crystal  space group  case  method  remark  surface energy [J/m²]
ZrSi2  Cmcm  (001) surface, 3.7 Å film  r2SCAN  doubtful: it includes the strain energy of another functional's geometry  1.61
WMo3  Cmmm  (010) surface, 6.7 Å film  EAM (force field)  -  2.27